compound & symmetry & case & theory & remark & result \\
\hline
ScAlO₃ & R3c & - & MACE-MPA-0 (machine-learned potential) & - & lowest ω_opt(Γ) (< 0 if imaginary) 224.8 1/cm \\
TiN & P63/mmc & neutral N vacancy, 36-atom cell, N-rich & PET-OMat-S (machine-learned potential) & - & energy of formation 2.80 eV \\
Pt2SnSi & Pmn21 & - & PBEsol & - & density of states N(E) averaged over approximately EF ± 0.2 eV 0.283 states/eV per atom \\
Rh₂O₃ & R3̄c & - & PBEsol & - & cell volume per atom 10.5 Å³/atom \\
(112̄0)-oriented SnPbGe₂ surface & R3m & 6.7 Å thick & LDA & - & work function φ 4.82 eV \\
Nb₂GaC MAX phase & P6₃/mmc & C-site P, 1/8 substitution & PBE & - & ΔE_sub 1.47 eV \\
Mg₂ZnO₃ & - & slab cut parallel to the (001) plane, ~9 Å thick ({110} of the parent cubic lattice) & PBE+rVV10L & - & EA 3.20 eV \\
(001)-oriented TlCl surface & Fm3̄m & 16.3 Å thick & PBE & - & EA 2.77 eV \\
NbTi₃O₈ & Cmmm & - & SevenNet-l3i5 (machine-learned potential) & - & compression modulus 207 GPa \\
Mg4IBr7 & - & sheet & LDA & - & average nearest-neighbor distance 2.656 Å; distance between the outermost atomic planes 3.286 Å; a 7.594 Å; mean nearest-neighbour (NN) distance of iodine for a coordination number of 3 2.843 Å; mean nearest-neighbour (NN) distance of bromine for a coordination number of 3 2.642 Å \\
(112̄0)-oriented ordered Ga₀.₄Al₀.₆As surface & Cm & 4.0 Å thick & r2SCAN & - & ionization energy 5.75 eV \\
Ti₃NiSi₄ & Pm & neutral Ti self-interstitial, 32-atom host supercell & PBEsol & doubtful: the average over energy may be far from the value at the Fermi level itself, and can even change the other way & density of states N(E) averaged over approximately EF ± 0.4 eV 0.536 states/eV per atom \\
InGaAlN₃ & Cm & - & PBEsol & doubtful & mean clamped-ion dielectric constant 6.182; n∞ (orientational average) 2.486 \\
Hf₂SSe₂Te & P3m1 & S-site Cl, 1 in every 4, with +1.2% equibiaxial strain parallel to (0001) in the ordered crystal's frame & PBEsol & doubtful & density of states N(E) averaged over approximately EF ± 0.4 eV 0.263 states/eV per atom \\
Ni₂TlS₂ & I4/mmm & neutral Tl antisite on the Ni site, 25-atom host supercell, chemical potentials taken from the elemental phases & r2SCAN & - & energy of formation 2.28 eV \\
(101̄0)-oriented Fe2P-type Pt₂Ge surface & - & 17.7 Å thick & r2SCAN & - & density of states N(E) averaged over approximately EF ± 0.2 eV 0.257 states/eV per atom \\